Computed values

When B33 TiNi (space group Cmcm) is calculated with r2SCAN, the E_form is -0.4 eV/atom. As measured, TiNi (CsCl type, Pm-3m) has a formation enthalpy of -15.9 kcal/mol (298 K).

We ran r2SCAN on Au2 Si1 Ti1 (space group No. 63) and found that its E_form is -0.4 eV/atom.

We ran r2SCAN+rVV10 on Fe2 Hf1 Se4 (space group No. 2) and found that its E_form is -0.9 eV/atom.

When Sc2S9 (space group C2/c) is calculated with r2SCAN+rVV10, the E_form is -1.0 eV/atom.

We ran r2SCAN on CuNiMoO5 (space group C2/c) and found that its E_form is -1.5 eV/atom.

We ran r2SCAN on Al1 La1 O6 Sr1 Tc1 (space group No. 10) and found that its E_form is -3.0 eV/atom.

We ran r2SCAN+rVV10 on Mn1 Sb1 Zn1 (space group No. 11) and found that its E_form is -0.1 eV/atom.

When Mo1 N5 Nb1 Zr1 (space group No. 12) is calculated with r2SCAN, the E_form is -0.9 eV/atom.

When Co1 S6 Sc2 Sr1 (space group No. 193) is calculated with r2SCAN, the E_form is -1.6 eV/atom.

We ran r2SCAN on Ge1 Mn1 N5 Si2 (space group No. 11) and found that its E_form is -0.8 eV/atom.

When Cu1 O1 Se1 Y1 (space group No. 129) is calculated with r2SCAN, the E_form is -2.2 eV/atom.

When O5 Sc2 Sn1 (space group No. 2) is calculated with r2SCAN+rVV10, the E_form is -3.1 eV/atom.